Simulation summary

When HfZr2TiO8 (space group C222) (-1.5% isotropic strain within the (010) plane) is calculated with GGA-PBEsol, the a is 5.473 Å, the lattice parameter b is 10.61 Å, the c is 5.479 Å, the volumetric mass density is 5.604 g/cm3, the average nearest-neighbor distance is 1.988 Å and the shortest bond length from O to its first coordination sphere is 1.936 Å.

When NiCdF6 (space group R-3) (-2% uniaxial strain along [0001]) is calculated with HSE06 hybrid DFT, the a is 5.164 Å, the c is 13.55 Å, the volumetric mass density is 4.539 g/cm3, the average nearest-neighbor distance is 1.830 Å, the shortest bond length from F to its first coordination sphere is 1.770 Å and the longest F–X distance (X = first-shell neighbor) is 1.770 Å.

We ran HSE06+D3 on LaFCl2 (space group R3m) (at a pressure of 2 GPa) and found that its a is 4.136 Å, its c is 18.27 Å, its volumetric mass density is 4.212 g/cm3, its average nearest-neighbor distance is 2.673 Å, its shortest bond length from La to its first coordination sphere is 2.388 Å and its longest La–X distance (X = first-shell neighbor) is 2.388 Å.

When VSeSN3Cl2 (space group P-1) is calculated with r2SCAN+rVV10, the a is 5.648 Å, the lattice parameter b is 6.992 Å, the c is 7.723 Å, the volumetric mass density is 3.091 g/cm3 and the average nearest-neighbor distance is 1.810 Å.

We ran r2SCAN meta-GGA on WNi2Si3 (space group Pmc21) (+1.5% isotropic strain within the (100) plane) and found that its a is 3.385 Å, its lattice parameter b is 8.772 Å, its c is 5.260 Å, its volumetric mass density is 8.196 g/cm3, its average nearest-neighbor distance is 2.313 Å and its shortest bond length from W to its first coordination sphere is 2.498 Å.

We ran GGA-PBEsol on CoPd3 (space group R-3m) (at a pressure of 10 GPa) and found that its a is 2.659 Å, its c is 25.68 Å, its volumetric mass density is 11.98 g/cm3, its average nearest-neighbor distance is 2.565 Å, its shortest bond length from Co to its first coordination sphere is 2.534 Å and its longest Co–X distance (X = first-shell neighbor) is 2.659 Å.

When Mg3Y3PtCu2 (space group P-62m) (at a pressure of 4 GPa) is calculated with r2SCAN meta-GGA, the a is 7.223 Å, the c is 4.051 Å, the volumetric mass density is 6.004 g/cm3, the average nearest-neighbor distance is 2.801 Å, the shortest bond length from Mg to its first coordination sphere is 2.682 Å and the longest Mg–X distance (X = first-shell neighbor) is 3.283 Å.

We ran r2SCAN meta-GGA on NbMoRu2Co2 (space group Cm) (-1.5% isotropic strain within the (001) plane) and found that its a is 5.312 Å, its lattice parameter b is 8.397 Å, its c is 7.206 Å, its volumetric mass density is 10.70 g/cm3, its average nearest-neighbor distance is 2.559 Å and its shortest bond length from Nb to its first coordination sphere is 2.561 Å.

When Ba2AgSbO6 (space group I4/m) (+1.2% uniaxial strain along [001]) is calculated with HSE06 hybrid DFT, the a is 5.568 Å, the c is 9.416 Å, the volumetric mass density is 6.830 g/cm3, the average nearest-neighbor distance is 2.143 Å, the shortest bond length from Ag to its first coordination sphere is 2.001 Å and the longest Ag–X distance (X = first-shell neighbor) is 2.001 Å.

We ran r2SCAN meta-GGA on CeCoNiAs2 (space group P4/nmm) (-2.4% uniaxial deformation along [110]) and found that its a is 4.141 Å, its c is 9.235 Å, its volumetric mass density is 8.551 g/cm3, its average nearest-neighbor distance is 2.491 Å, its shortest bond length from Ce to its first coordination sphere is 3.069 Å and its longest Ce–X distance (X = first-shell neighbor) is 3.533 Å.

We ran r2SCAN meta-GGA on HfTiGe (space group P-62m) (+1% uniaxial deformation along [11-20]) and found that its a is 7.059 Å, its c is 3.671 Å, its volumetric mass density is 9.350 g/cm3, its average nearest-neighbor distance is 2.675 Å, its shortest bond length from Ti to its first coordination sphere is 2.552 Å and its longest Ti–X distance (X = first-shell neighbor) is 2.710 Å.

We ran r2SCAN meta-GGA on Cd4ZnSe5 (space group R-3m) and found that its a is 3.966 Å, its c is 48.84 Å, its volumetric mass density is 6.813 g/cm3 and its average nearest-neighbor distance is 2.795 Å.